Calculated properties

1. rock-salt BaO with 1 Mg for Ba in 16 formula units, stress-free, space group R3m, pseudocubic axes a ≤ b ≤ c: PBEsol on r²SCAN+rVV10 geometries (remark: this method missed its lab check) ε_∞ along a 4.25, ε_∞ (E ∥ b) 4.25, high-frequency relative permittivity parallel to the c axis 4.25
2. CaO:Zn (rock salt, 8 Zn_Ca in 16 f.u.), one SQS realization, zero-stress geometry, s.g. P1, a ≤ b ≤ c in pseudocubic notation: PBEsol (remark: the same calculation in PBEsol on the r2SCAN+rVV10 structure missed its lab check) ε_∞ along a 4.51, ε_∞ (E ∥ b) 4.43, high-frequency relative permittivity parallel to the c axis 4.39
3. Ruddlesden-Popper phase Sr₄Hf₃O₁₀, P21/c phase under -2% (001) epitaxial strain, Ruddlesden-Popper aristotype axes chosen so that a ≤ b: PBEsol (remark: the same calculation in PBEsol on the r2SCAN+rVV10 structure missed its lab check; the Ruddlesden-Popper cell can't hold tilts that may lower it) ε_∞ along a 4.28, ε_∞ (E ∥ b) 4.28, high-frequency relative permittivity parallel to the c axis 4.33
4. Ruddlesden-Popper Sr5Ti4O13 with 1 Sn for Ti in 2 formula units, stress-free, space group C2, the ideal Ruddlesden-Popper cell's axes a ≤ b: PBEsol on r²SCAN+rVV10 geometries (remark: this method missed its lab check) ε_∞ along a 5.56, ε_∞ (E ∥ b) 5.56, high-frequency relative permittivity parallel to the c axis 5.39
5. perovskite (SrHfO₃)_8 cell with 1 Sr missing and W occupying 1 of the Hf positions, minimum-energy configuration among those sampled, fully optimized, P1 symmetry, a ≤ b ≤ c in pseudocubic notation: PBEsol (remark: the same calculation in PBEsol on the r2SCAN+rVV10 structure missed its lab check) ε_∞ along a 4.59, ε_∞ (E ∥ b) 4.58, high-frequency relative permittivity parallel to the c axis 4.64
6. perovskite (BaZrO₃)_8 cell with 1 O missing and Ca occupying 1 of the Zr positions, most stable configuration found, stress-free, Pm symmetry, pseudocubic setting (a ≤ b ≤ c): PBEsol on r²SCAN+rVV10 geometries (remark: this method missed its lab check) ε_∞ along a 4.75, ε_∞ (E ∥ b) 4.73, high-frequency relative permittivity parallel to the c axis 4.77
7. In-doped rutile TiO₂ with 1 In replacing Ti and 1 interstitial H per 16 formula units, lowest-energy configuration in the search, zero-stress geometry, symmetry P1, a ≤ b along the parent rutile axes: PBEsol on r²SCAN+rVV10 geometries (remark: this method missed its lab check; the rutile cell can't hold a distortion that may lower it) ε_∞ along a 6.86, ε_∞ (E ∥ b) 6.90, high-frequency relative permittivity parallel to the c axis 8.15
8. rutile TiO₂–HfO₂ with (101) superlattice ordering, layers alternately 3 and 1 cation planes thick, stress-free, space group Pc, axes in the ideal rutile setting: PBEsol (remark: the same calculation in PBEsol on the r2SCAN+rVV10 structure missed its lab check; the rutile cell can't hold a distortion that may lower it) ε_∞ along a 6.38, ε_∞ (E ∥ b) 6.45, high-frequency relative permittivity parallel to the c axis 7.49
9. perovskite cell of 8 PbTiO₃ units with 1 of its titanium atoms replaced by zirconium, relaxed to zero stress, P4mm symmetry, referred to the pseudocubic cell with a ≤ b ≤ c: PBEsol (remark: the same calculation in PBEsol on the r2SCAN+rVV10 structure missed its lab check; functionals give different forms of the perovskite cell) ε_∞ along a 7.12, ε_∞ (E ∥ b) 7.12, high-frequency relative permittivity parallel to the c axis 6.61
10. perovskite-type BaTiO₃ in which calcium replaces 2 of the barium atoms and hafnium replaces 2 of the titanium atoms in 8 formula units, monoclinic Cm, one special quasirandom structure, stress-free, pseudocubic axes a ≤ b ≤ c: LDA (remark: the same calculation in PBEsol on the r2SCAN+rVV10 structure missed its lab check) ε_∞ along a 5.69, ε_∞ (E ∥ b) 5.69, high-frequency relative permittivity parallel to the c axis 5.25
11. perovskite SrZrO3 with 1 Zn for Sr in 8 formula units, stress-free, space group Pm, pseudocubic axes a ≤ b ≤ c: PBEsol on r²SCAN+rVV10 geometries (remark: this method missed its lab check) ε_∞ along a 4.76, ε_∞ (E ∥ b) 4.67, high-frequency relative permittivity parallel to the c axis 4.64
12. anatase TiO2 with 2 In for Ti and 1 Mo for Ti in 16 formula units, lowest arrangement found, stress-free, space group C2, the ideal anatase cell's axes a ≤ b: PBEsol (remark: the same calculation in PBEsol on the r2SCAN+rVV10 structure missed its lab check) ε_∞ along a 6.42, ε_∞ (E ∥ b) 6.42, high-frequency relative permittivity parallel to the c axis 5.94
13. rutile TiO2 with 1 Sr for Ti and 1 O vacancy in 12 formula units, lowest arrangement found, stress-free, space group P1, the ideal rutile cell's axes a ≤ b: PBEsol on r²SCAN+rVV10 geometries (remark: this method missed its lab check; the rutile cell is probably only metastable; the rutile cell is partly reconstructed; the rutile cell can't hold a distortion that may lower it) ε_∞ along a 6.19, ε_∞ (E ∥ b) 6.35, high-frequency relative permittivity parallel to the c axis 6.71
14. Ruddlesden-Popper phase Sr₅Zr₄O₁₃, SG Cmc21, stress = 0, ideal RP axes a ≤ b: PBEsol on r²SCAN+rVV10 geometries (remark: this method missed its lab check) ε_∞ along a 4.51, ε_∞ (E ∥ b) 4.51, high-frequency relative permittivity parallel to the c axis 4.47
15. Nd-doped rutile TiO₂ with 1 Nd replacing Ti and 1 interstitial H per 16 formula units, lowest-energy configuration in the search, zero-stress geometry, symmetry P1, a ≤ b along the parent rutile axes: PBEsol on r²SCAN+rVV10 geometries (remark: this method missed its lab check; the rutile cell is partly reconstructed; the rutile cell can't hold a distortion that may lower it) ε_∞ along a 6.82, ε_∞ (E ∥ b) 6.79, high-frequency relative permittivity parallel to the c axis 7.93
16. CaO:Be (rock salt, 8 Be_Ca in 16 f.u.), one SQS realization, zero-stress geometry, s.g. P1, a ≤ b ≤ c in pseudocubic notation: LDA (remark: the same calculation in PBEsol on the r2SCAN+rVV10 structure missed its lab check; the rock-salt cell is probably only metastable; the rock-salt cell is partly reconstructed) ε_∞ along a 3.30, ε_∞ (E ∥ b) 3.35, high-frequency relative permittivity parallel to the c axis 3.34